CoThI (cobalt thorium iodide) (P-3m1, trigonal); r2SCAN+rVV10; electrons per atom (filled shells, Co 3d) 7.8; band centre from the Fermi level (filled shells, Co 3d) -2.11 eV; electrons per atom (filled shells, Th 6d) 2.8; band centre from the Fermi level (filled shells, Th 6d) -2.77 eV; electrons per atom (filled shells, Th 5f) 0.5; band centre from the Fermi level (filled shells, Th 5f) -2.13 eV
K₂AcBiTe₄ (potassium actinium bismuth telluride) (P2/m, monoclinic); r2SCAN shifted to the HSE06 gap + SOC; refractive index at 589 nm (at 8° from c) 3.33; refractive index at 589 nm (along b) 4.27; refractive index at 589 nm (nearly perpendicular to the bc plane) 3.94
Fe2Co3Ge (P-3m1); r²SCAN; colour CIELAB (L*) 79; colour CIELAB (a*) 2; colour CIELAB (b*) 2; colour CIELAB (C*) 3
Ba-Ga-Bi compound Ba₅Ga₂Bi (I4/mcm, tetragonal); r²SCAN; nearest neighbours (Ga–Ga) 2.59 Å; nearest neighbours (Ba–Ga) 3.49 Å; nearest neighbours (Ba–Bi) 3.76 Å